Computed values

NbCu₇ [Fm-3m] (+1.6% biaxial strain in the (001) plane, other dimensions held) was studied in DFT (r2SCAN), where its degree of spin polarisation around E_F equals 35.46 %.
ErZrBi [P4/nmm] was studied in MGGAC, where its degree of spin polarisation around E_F equals -67.40 % and its highest spin magnetic moment among all atomic sites equals 2.585 μ_B.
Fe₂Pt [Fd-3m] (spins parallel) was studied in DFT (LDA) (remark: doubtful), where its degree of spin polarisation around E_F equals 0.59 %.
Within DFT (PBEsol), NiCN₂ [P6₃/mmc] (on the lattice of PbCN2) is found to have a degree of spin polarisation around E_F of -29.11 % and a highest spin magnetic moment among all atomic sites of 1.429 μ_B.
Sc4IrCo [P4/mmm] was studied in BLYP, where its degree of spin polarisation around E_F equals 6.50 % and its highest spin magnetic moment among all atomic sites equals 0.614 μ_B.
Mn₄Fe₂GaGe [Pmmm] was studied in DFT (r2SCAN), where its degree of spin polarisation around E_F equals 26.02 % and its highest spin magnetic moment among all atomic sites equals 2.708 μ_B.
Within hybrid DFT (HSE06), Pr₂ZnSi [P4/mmm] is found to have a degree of spin polarisation around E_F of 4.65 % and a highest spin magnetic moment among all atomic sites of 2.113 μ_B.
MoCo₃B₂ [P6/mmm] (on the lattice of NbCo3B2) was studied in DFT (r2SCAN), where its degree of spin polarisation around E_F equals 17.66 % and its highest spin magnetic moment among all atomic sites equals 0.453 μ_B.
CuAgIrBr6 [R3] (-2.4% biaxial strain in the (0001) plane) was studied in optPBE-vdW (remark: doubtful: the smearing may have much effect on the result), where its degree of spin polarisation around E_F equals -42.32 % and its highest spin magnetic moment among all atomic sites equals 0.315 μ_B.
Y2TiPd6 [P6/mmm] was studied in hybrid DFT (HSE06), where its degree of spin polarisation around E_F equals 12.56 %.
Within DFT (r2SCAN), L12 CoNi₃ [Pm-3m] is found to have a degree of spin polarisation around E_F of -77.32 %.
MnTiVO₄ [Cm] (+1.6% biaxial strain in the (010) plane, other dimensions held) was studied in DFT (PBEsol), where its degree of spin polarisation around E_F equals -56.45 %, its highest spin magnetic moment among all atomic sites equals 4.188 μ_B and its mean biaxial stress (tension positive) equals 6.194 GPa.
Within r2SCAN-L, BaLaFeTaO₆ [I-4] is found to have a degree of spin polarisation around E_F of -100 %.
CoPt7 [Fm-3m] (+2% biaxial strain in the (001) plane) was studied in DFT (LDA), where its degree of spin polarisation around E_F equals -31.97 %, its highest spin magnetic moment among all atomic sites equals 2.056 μ_B, its E_MCA (positive: easy axis, negative: easy plane) equals -0.033 meV atom⁻¹, its K_MCA (> 0 for an easy axis) equals -0.362 MJ/m³, its atomic orbital magnetic moment (most magnetic element) equals 0.018 μ_B and its total energy per atom referenced to zero strain equals 11.18 meV atom⁻¹.
Sc4MoIr3 [I4/mmm] was studied in DFT (r2SCAN) (remark: doubtful), where its degree of spin polarisation around E_F equals -50.38 % and its highest spin magnetic moment among all atomic sites equals 1.448 μ_B.
Within DFT (PBEsol), NiAgF₄ [C2/m] (on the lattice of PdAgF4) (remark: doubtful) is found to have a degree of spin polarisation around E_F of -57.96 %.